Computed values

Within transition-state theory on optB88-vdW//r2SCAN+rVV10, the reaction Ru(tmm)(CO)3 → Ru(tmm)(CO)2* + CO* (Ru(tmm)(CO)3 = tricarbonyl(trimethylenemethane)ruthenium) at a full inhibitor layer of butanethiol (bound by BuSH → C4H9S* + ½ H2; 6.1 per nm²), less one molecule per cell, on clean Cu(111) (supercell area 1.48 nm², p_gas = 10 Pa) (remark: not checked against measurements; from a constrained structure, not a true saddle; the inhibitors move aside, over an unknown barrier; the product can fall back, so it assumes a further step that takes 1 s; with estimated vibrations) is found to have a log10(r_net / s⁻¹) per site at 150 °C, competing reactions neglected of -42.7, a log10(r_net / s⁻¹) per site at 250 °C, competing reactions neglected of -37.1 and a log10(r_net / s⁻¹) per site at 350 °C, competing reactions neglected of -33.2.
Within transition-state theory on r2SCAN+rVV10, the reaction OH* + phenol → OPh* + H2O on amorphous SiO2 with 4.1 OH per 100 Å² of surface (supercell area 1.45 nm², p_gas = 10 Pa) (remark: this method missed its lab check on sticking probabilities; one patch of a glass that a learned potential made; the adsorbed and transition states count from slightly different forms of the surface; the slab has a lower form) is found to have a log10(r_net / s⁻¹) per site at 150 °C, competing reactions neglected of -4.9, a log10(r_net / s⁻¹) per site at 250 °C, competing reactions neglected of -4.1, a log10(r_net / s⁻¹) per site at 350 °C, competing reactions neglected of -3.6 and a log10(r_net / s⁻¹) per site at 450 °C, competing reactions neglected of -3.2.
The reaction MoCl5 → MoCl4* + Cl* at a full inhibitor layer of trimethylamine (bound by NMe3 → C3H8N* + ½ H2; 3.3 per nm²) on bare Mo(110) (1.54 nm² cell, gas at 10 Pa) was studied in transition-state theory on rev-vdW-DF2//r2SCAN+rVV10 (remark: not checked against measurements; the inhibitors move aside, over an unknown barrier; the product can fall back, so it assumes a further step that takes 1 s; with estimated vibrations), where its log10(r_net / s⁻¹) per site at 250 °C, competing reactions neglected equals 1.8, its log10(r_net / s⁻¹) per site at 400 °C, competing reactions neglected equals 1.4 and its log10(r_net / s⁻¹) per site at 550 °C, competing reactions neglected equals 1.2.
Within transition-state theory on rev-vdW-DF2//r2SCAN+rVV10, the reaction aniline → C6H7N(H)* (in which the surface's O-H bond parts, with what it took from the surface in brackets) on amorphous WO3 with 4.1 OH per nm² (a model of tungsten's native oxide) (1.46 nm² cell, gas at 10 Pa) (remark: this method missed its lab check on sticking probabilities; no saddle was found; one patch of a glass that a learned potential made; the product can fall back, so it assumes a further step that takes 1 s) is found to have a log10(r_net / s⁻¹) per site at 150 °C, competing reactions neglected of -0.1, a log10(r_net / s⁻¹) per site at 250 °C, competing reactions neglected of -2.7, a log10(r_net / s⁻¹) per site at 350 °C, competing reactions neglected of -4.5 and a log10(r_net / s⁻¹) per site at 450 °C, competing reactions neglected of -5.8.
The reaction Hf(NMe2)4 → C8H23HfN4* + H* (by C-H scission; Hf(NMe2)4 = tetrakis(dimethylamido)hafnium) at a full inhibitor layer of CF3COOH (bound by CF3COOH → C2OF3* + O* + ½ H2; 3.4 per nm²), less one molecule per cell, on clean W(110) (supercell area 1.48 nm², p_gas = 10 Pa) was studied in transition-state theory on r2SCAN+rVV10 (remark: not checked against measurements; a product has no bond to the surface, and might desorb; assumes that the H is carried off; the adsorbed precursor is ionized, so this holds only at about one per cell; with estimated vibrations), where its log10(r_net / s⁻¹) per site at 150 °C, competing reactions neglected equals 4.1, its log10(r_net / s⁻¹) per site at 250 °C, competing reactions neglected equals 4.1 and its log10(r_net / s⁻¹) per site at 350 °C, competing reactions neglected equals 4.0.
Within transition-state theory on optB88-vdW//r2SCAN+rVV10, the reaction HfCl4 → HfCl3* + Cl* at a full inhibitor layer of trimethoxy(propyl)silane (bound by Si(nPr)(OMe)3 + H* → SiC5H13O2* + CH4O; 2.5 per nm²), less one molecule per cell, on amorphous HfO2 with 6.7 OH per 100 Å² of surface (supercell area 1.19 nm², p_gas = 10 Pa) (remark: not checked against measurements; from a constrained structure, not a true saddle; one patch of a glass that a learned potential made; the product can fall back, so it assumes a further step that takes 1 s; with estimated vibrations) is found to have a log10(r_net / s⁻¹) per site at 150 °C, competing reactions neglected of -6.1, a log10(r_net / s⁻¹) per site at 250 °C, competing reactions neglected of -4.8 and a log10(r_net / s⁻¹) per site at 350 °C, competing reactions neglected of -4.0.
The reaction [C4H9O]* + Ru(tmm)(CO)3 → [C4H9O]Ru(tmm)(CO)2* + CO (Ru(tmm)(CO)3 = tricarbonyl(trimethylenemethane)ruthenium) at a full inhibitor layer of butanal (bound by butanal + H* → C4H9O*; 3.0 per nm²), less one molecule per cell, on hydroxylated monoclinic ZrO2(-111), with 4.5 bridging OH per nm² (1.33 nm² cell, gas at 10 Pa) was studied in transition-state theory on r2SCAN+rVV10 (remark: not checked against measurements; an unconfirmed saddle; the separated products may be too high; with estimated vibrations), where its log10(r_net / s⁻¹) per site at 150 °C, competing reactions neglected equals -14.1, its log10(r_net / s⁻¹) per site at 250 °C, competing reactions neglected equals -11.7 and its log10(r_net / s⁻¹) per site at 350 °C, competing reactions neglected equals -10.0.
Within transition-state theory on r2SCAN+rVV10, the reaction Ru(tmm)(CO)3 → Ru(tmm)(CO)2* + CO (Ru(tmm)(CO)3 = tricarbonyl(trimethylenemethane)ruthenium) at a full inhibitor layer of butanethiol (bound by BuSH + OH* → C4H9S* + H2O; 2.7 per nm²) on amorphous TiO2 with 4.1 OH per 100 Å² of surface (supercell area 1.46 nm², p_gas = 10 Pa) (remark: not checked against measurements; one patch of a glass that a learned potential made; with estimated vibrations) is found to have a log10(r_net / s⁻¹) per site at 150 °C, competing reactions neglected of -16.5, a log10(r_net / s⁻¹) per site at 250 °C, competing reactions neglected of -13.5 and a log10(r_net / s⁻¹) per site at 350 °C, competing reactions neglected of -11.5.
The reaction [C2H3O2]* + WCl5 → Cl* + [C2H3O2]WCl4 at a full inhibitor layer of acetic acid (bound by AcOH + NH2* → C2H3O2* + NH3; 4.3 per nm²) on a-Si3N4 slab terminated by NH2 (4.3 nm⁻²) and NH (4.3 nm⁻²) (supercell area 1.16 nm², p_gas = 10 Pa) was studied in transition-state theory on rev-vdW-DF2//r2SCAN+rVV10 (remark: not checked against measurements; its edge-sharing tetrahedra may be unusually reactive; one patch of a glass that a learned potential made; the slab has a lower form; with estimated vibrations), where its log10(r_net / s⁻¹) per site at 250 °C, competing reactions neglected equals -4.6, its log10(r_net / s⁻¹) per site at 400 °C, competing reactions neglected equals -3.7 and its log10(r_net / s⁻¹) per site at 550 °C, competing reactions neglected equals -3.1.
The reaction CHO2* → H* + CO2 at a full inhibitor layer of HCOOH (bound by HCOOH → CHO2* + ½ H2; 7.6 per nm²) on clean Ru(0001) (in-plane cell area 1.57 nm²) was studied in transition-state theory on r2SCAN+rVV10 (remark: this method missed its lab check on layers' densities and losses; a higher saddle may lie on the way), where its log10(r_net / s⁻¹) per site at 150 °C, competing reactions neglected equals 3.6, its log10(r_net / s⁻¹) per site at 250 °C, competing reactions neglected equals 5.4, its log10(r_net / s⁻¹) per site at 350 °C, competing reactions neglected equals 6.7 and its log10(r_net / s⁻¹) per site at 450 °C, competing reactions neglected equals 7.6.
The reaction [C2H5S2]* + MoO2Cl2 → Cl* + [C2H5S2]MoO2Cl at a full inhibitor layer of 1,2-ethanedithiol (bound by ethanedithiol + OH* → C2H5S2* + H2O; 2.7 per nm²) on amorphous Al2O3 with 7.2 OH per 100 Å² of surface (supercell area 1.11 nm², p_gas = 10 Pa) was studied in transition-state theory on optB88-vdW//r2SCAN+rVV10 (remark: not checked against measurements; an unconfirmed saddle; in the adsorbed product the ligand only bridges to the surface; one patch of a glass that a learned potential made; the separated products may be too high; the slab has a lower form; with estimated vibrations), where its log10(r_net / s⁻¹) per site at 250 °C, competing reactions neglected equals 3.5, its log10(r_net / s⁻¹) per site at 400 °C, competing reactions neglected equals 2.5 and its log10(r_net / s⁻¹) per site at 550 °C, competing reactions neglected equals 1.8.
Within transition-state theory on r2SCAN+rVV10, the reaction TiCl4 → TiCl3* + Cl* on bare TiN(100) slab (supercell area 1.16 nm², p_gas = 10 Pa) (remark: this method missed its lab check on sticking probabilities; a structure isn't fully relaxed; the path was followed in a higher electronic state; the product can fall back, so it assumes a further step that takes 1 s) is found to have a log10(r_net / s⁻¹) per site at 150 °C, competing reactions neglected of -10.8, a log10(r_net / s⁻¹) per site at 250 °C, competing reactions neglected of -8.5, a log10(r_net / s⁻¹) per site at 350 °C, competing reactions neglected of -6.9 and a log10(r_net / s⁻¹) per site at 450 °C, competing reactions neglected of -5.8.
The reaction O-H* + Ru(C6H6)(chd) → O-Ru(chd)(C6H6·H)* (Ru(C6H6)(chd) = (benzene)(1,3-cyclohexadiene)ruthenium) on amorphous Ta2O5 with 4.7 OH per 100 Å² of surface (supercell area 1.27 nm², p_gas = 10 Pa) was studied in transition-state theory on r2SCAN+rVV10 (remark: this method missed its lab check on sticking probabilities; a lower path may exist; one patch of a glass that a learned potential made; the product can fall back, so it assumes a further step that takes 1 s; the slab has a lower form; with estimated vibrations), where its log10(r_net / s⁻¹) per site at 150 °C, competing reactions neglected equals -9.7, its log10(r_net / s⁻¹) per site at 250 °C, competing reactions neglected equals -10.6, its log10(r_net / s⁻¹) per site at 350 °C, competing reactions neglected equals -11.3 and its log10(r_net / s⁻¹) per site at 450 °C, competing reactions neglected equals -11.8.
The reaction Ru(C6H6)(chd) → C12H13Ru* + H* (by C-H scission; Ru(C6H6)(chd) = (benzene)(1,3-cyclohexadiene)ruthenium) on clean Co(0001) (supercell area 0.84 nm², p_gas = 10 Pa) was studied in transition-state theory on r2SCAN+rVV10 (remark: this method missed its lab check on sticking probabilities; a higher saddle may lie on the way; assumes that the H is carried off; crowded by its periodic images; the adsorbed molecule has a nearly broken bond), where its log10(r_net / s⁻¹) per site at 150 °C, competing reactions neglected equals -0.8, its log10(r_net / s⁻¹) per site at 250 °C, competing reactions neglected equals 1.8, its log10(r_net / s⁻¹) per site at 350 °C, competing reactions neglected equals 3.5 and its log10(r_net / s⁻¹) per site at 450 °C, competing reactions neglected equals 4.0.